Calculated properties

According to PBEsol, Li3Ag3PAs (P3m1) (+1% uniaxial strain along [0001]) has an electronic DOS in a window of about ±0.2 eV centered on the Fermi energy of 0.051 states/eV per atom, an energy difference ΔE with respect to the unstrained lattice of 0.538 meV per atom and a tension-positive uniaxial stress of 1.045 GPa.

At the PBE level, HfTiN2 (P4/mmm) (+0.8% uniaxial strain along [110]) shows an electronic DOS in a window of about ±0.2 eV centered on the Fermi energy of 0.411 states/eV per atom, a Fermi velocity averaged over the Fermi surface of 7.365 10⁵ m/s, an energy difference ΔE with respect to the unstrained lattice of 1.145 meV per atom and a tension-positive uniaxial stress of 4.221 GPa.

At the SCAN level, Zr2Ta3C5 (R-3m) (-3.6% biaxial strain in the (0001) plane) shows an electronic DOS in a window of about ±0.2 eV centered on the Fermi energy of 0.249 states/eV per atom.

At the PBE level, NbMoN$_2$ (P-3m1, #164) ((10-10) in-plane biaxial strain of +1%) shows an electronic DOS in a window of about ±0.2 eV centered on the Fermi energy of 0.392 states/eV per atom and a Fermi velocity averaged over the Fermi surface of 6.000 10⁵ m/s.

According to PBE, Cs$_2$MoCl$_3$Br$_3$ (R3m, #160) has an electronic DOS in a window of about ±0.2 eV centered on the Fermi energy of 0.745 states/eV per atom, a spin polarisation in the vicinity of the Fermi level of 100 % and a maximum atom-resolved spin moment of 1.675 μ_B.

At the SCAN level, B2 CaTl shows an electronic DOS in a window of about ±0.2 eV centered on the Fermi energy of 0.425 states/eV per atom and a Fermi velocity averaged over the Fermi surface of 10.45 10⁵ m/s.

At the MS2 level, La$_2$CuVO$_6$ (P4/mmm, #123) shows an electronic DOS in a window of about ±0.2 eV centered on the Fermi energy of 0.288 states/eV per atom, a spin polarisation in the vicinity of the Fermi level of 68.55 % and a maximum atom-resolved spin moment of 1.036 μ_B.

According to PBEsol, CrMoN$_2$ (P-6m2, #187) (at the lattice parameters of TiMoN$_2$) has an electronic DOS in a window of about ±0.2 eV centered on the Fermi energy of 0.704 states/eV per atom, a Fermi velocity averaged over the Fermi surface of 2.394 10⁵ m/s, a spin polarisation in the vicinity of the Fermi level of 49.25 % and a maximum atom-resolved spin moment of 1.057 μ_B.

According to rev-vdW-DF2, MoTaTe4 (P-6m2) (+2% biaxial strain in the (0001) plane) has an electronic DOS in a window of about ±0.2 eV centered on the Fermi energy of 0.530 states/eV per atom, an energy difference ΔE with respect to the unstrained lattice of 8.338 meV per atom and an average in-plane normal stress (+ tensile, − compressive) of 2.624 GPa.

At the LDA level, Co$_4$HfZrSi$_4$ (Cmmm, #65) shows an electronic DOS in a window of about ±0.2 eV centered on the Fermi energy of 0.514 states/eV per atom.

According to PBE+D3(BJ), Sn$_3$TeSe$_5$ (P3m1, #156) (at the lattice parameters of Pt$_3$TeSe$_5$) has an electronic DOS in a window of about ±0.2 eV centered on the Fermi energy of 0.291 states/eV per atom.

According to PBE, TiZr$_2$TaSi$_4$ (Pmm2, #25) (+2.4% [010] uniaxial strain) has an electronic DOS in a window of about ±0.2 eV centered on the Fermi energy of 0.531 states/eV per atom, an energy difference ΔE with respect to the unstrained lattice of 3.752 meV per atom and a tension-positive uniaxial stress of 3.100 GPa.

At the rVV10 level, HfSe$_2$ (P6$_3$/mmc, #194) (remark: doubtful) shows an electronic DOS in a window of about ±0.2 eV centered on the Fermi energy of 0.156 states/eV per atom.

At the r2SCAN level, TaTi$_2$Si$_6$ (C222, #21) (at the lattice parameters of TaTi$_2$Al$_6$) shows an electronic DOS in a window of about ±0.2 eV centered on the Fermi energy of 0.335 states/eV per atom.

At the PBE+D3(BJ) level, InGaAsBi (Pmm2, #25) (remark: doubtful) shows an electronic DOS in a window of about ±0.2 eV centered on the Fermi energy of 0.069 states/eV per atom.

According to SCAN, SbS (P63/mmc) has an electronic DOS in a window of about ±0.2 eV centered on the Fermi energy of 0.442 states/eV per atom and a Fermi velocity averaged over the Fermi surface of 9.006 10⁵ m/s.